DFT results

| compound | system | theory | remark | fragmentation energy at 0 K [eV] |
|---|---|---|---|---|
| gas-phase dissociation IrCp(py)⁺ (rearranged) → Ir(py) + Cp⁺ | py: pyridine | ωB97M-V//ωB97X-D3(BJ) | not checked against measurements | 6.72 |
| gas-phase fragmentation of CH2OH⁺ to H⁺ and neutral HCHO | parent molecule: hydroxymethyl radical | ωB97M-V//ωB97X-D3(BJ) | not checked against measurements | 7.22 |
| the gas-phase dissociation SbEt2⁺ → SbEt⁺ + C2H5 | - | ωB97M-V//ωB97X-D3(BJ) | not checked against measurements | 2.65 |
| gas-phase dissociation AlH3(OMe2)⁺ → AlH3⁺ + Me2O | - | ωB97M-V//ωB97X-D3(BJ) | not checked against measurements | 2.64 |
| gas-phase elimination of an atomic hydrogen anion from RuH(PF3)3⁻ to leave Ru(PF3)3 | - | ωB97M-V//ωB97X-D3(BJ) | not checked against measurements; a ground state's spin is unsure | 4.95 |
| gas-phase fragmentation of RuH(PF3)3⁺ to H⁺ and neutral Ru(PF3)3 | - | ωB97M-V//ωB97X-D3(BJ) | not checked against measurements; a ground state's spin is unsure | 9.09 |
| gas-phase dissociation HfCpCl3⁺ → HfCpCl2⁺ + Cl | - | ωB97M-V//ωB97X-D3(BJ) | not checked against measurements | 2.46 |
| the gas-phase dissociation SnCl(OH)⁻ → Sn(OH) + Cl⁻ | - | ωB97M-V//ωB97X-D3(BJ) | not checked against measurements | 1.62 |
| gas-phase dissociation RhCp(CO)(PF3)⁺ → RhCp(CO) + PF3⁺ | - | ωB97M-V//ωB97X-D3(BJ) | not checked against measurements; a ground state's spin is unsure | 6.33 |
| gas-phase dissociation AlCl2(NEtMe)⁺ → AlCl(NEtMe) + Cl⁺ | - | ωB97M-V//ωB97X-D3(BJ) | not checked against measurements | 9.92 |
| the gas-phase dissociation CFBr2I⁺ → CBr2I + F⁺ | - | ωB97M-V//ωB97X-D3(BJ) | not checked against measurements | 12.17 |
| gas-phase dissociation SiH2Et2⁺ → SiH2Et⁺ + C2H5 | - | ωB97M-V//ωB97X-D3(BJ) | not checked against measurements | 1.34 |
| gas-phase dissociation GaMe2(OAc)⁻ (rearranged) → GaMe2 + OAc⁻ | - | ωB97M-V//ωB97X-D3(BJ) | not checked against measurements; the ion is at best metastable | 1.64 |
| gas-phase dissociation SiMeBr3⁺ → SiMeBr2⁺ + Br | - | ωB97M-V//ωB97X-D3(BJ) | not checked against measurements | 0.98 |
| dissociation of GeCl3(OCH2CF3)⁻ into GeCl2(OCH2CF3)⁻ and Cl in the gas phase | - | ωB97M-V//ωB97X-D3(BJ) | not checked against measurements | 1.82 |
| gas-phase dissociation LaCl2(OiPr)⁻ → LaCl(OiPr)⁻ + Cl | - | ωB97M-V//ωB97X-D3(BJ) | not checked against measurements | 5.37 |
| C2F⁻ loss from C3F3⁻ to form CF2 in the gas phase | parent molecule: trifluoropropargyl radical | ωB97M-V//ωB97X-D3(BJ) | not checked against measurements | 2.93 |
| gas-phase dissociation Mg(NH2)(OiPr)⁺ → Mg(NH2) + OiPr⁺ (rearranged) | - | ωB97M-V//ωB97X-D3(BJ) | not checked against measurements | 1.13 |
| gas-phase dissociation BH2(OMe)⁺ → BH(OMe)⁺ + H | - | ωB97M-V//ωB97X-D3(BJ) | not checked against measurements | 0.40 |
| gas-phase dissociation nHexNH2⁺ → NH2CH2CH2CH2CH2 + C2H5⁺ | parent molecule: hexylamine | ωB97M-V//ωB97X-D3(BJ) | not checked against measurements | 3.21 |
| Rh(CO)3⁻(g) → Rh(CO)2⁻(g) + CO(g) | - | ωB97M-V//ωB97X-D3(BJ) | not checked against measurements | 1.59 |
| gas-phase dissociation SiH3(iPr)⁺ → SiH2(iPr) + H⁺ | - | ωB97M-V//ωB97X-D3(BJ) | not checked against measurements | 8.14 |
| gas-phase fragmentation of SiOBr⁺ to Br⁺ and neutral SiO | - | ωB97M-V//ωB97X-D3(BJ) | not checked against measurements | 3.70 |
| Sb(CF3)Cl2⁺ → SbCl2⁺ + CF3 (gas phase) | - | ωB97M-V//ωB97X-D3(BJ) | not checked against measurements | 0.73 |
| gas-phase dissociation Hf(NMe2)3(NEtMe)⁻ → Hf(NMe2)2(NEtMe)⁻ + NMe2 | - | ωB97M-V//ωB97X-D3(BJ) | not checked against measurements; the ion is at best metastable | 3.35 |
| gas-phase dissociation Hacnac⁻ → acnac⁻ + H | parent molecule: 4-methylamino-3-penten-2-one, acnac: the neutral radical of the 4-methylamino-3-penten-2-onato ligand | ωB97M-V//ωB97X-D3(BJ) | not checked against measurements; more diffuse functions might bind the anion more; the ion is at best metastable; a dipole-bound anion wouldn't show in this basis | 1.36 |
| gas-phase elimination of an atomic fluorine anion from TiFCl3⁻ to leave TiCl3 | - | ωB97M-V//ωB97X-D3(BJ) | not checked against measurements | 4.84 |
| gas-phase dissociation (SiMeCl2)2⁻ → CH3SiCl2SiCl2CH2⁻ + H | parent molecule: 1,1,2,2-tetrachloro-1,2-dimethyldisilane | ωB97M-V//ωB97X-D3(BJ) | not checked against measurements | 2.57 |
| gas-phase elimination of an atomic fluorine anion from (CF3CO)2O⁻ to leave CF3C(O)OC(O)CF2 | parent molecule: trifluoroacetic anhydride | ωB97M-V//ωB97X-D3(BJ) | not checked against measurements | 2.75 |
| gas-phase dissociation Me2SO2⁻ (in loosely held pieces) → CH3SO2CH2 + H⁻ | parent molecule: dimethyl sulfone | ωB97M-V//ωB97X-D3(BJ) | not checked against measurements; the ion is at best metastable; a dipole-bound anion wouldn't show in this basis | 3.28 |
| gas-phase fragmentation of BF(OH)⁺ to F⁺ and neutral B(OH) | - | ωB97M-V//ωB97X-D3(BJ) | not checked against measurements | 14.90 |
| gas-phase dissociation SiF(NMe2)3⁺ → SiF(NMe2)2⁺ + NMe2 | - | ωB97M-V//ωB97X-D3(BJ) | not checked against measurements | 2.55 |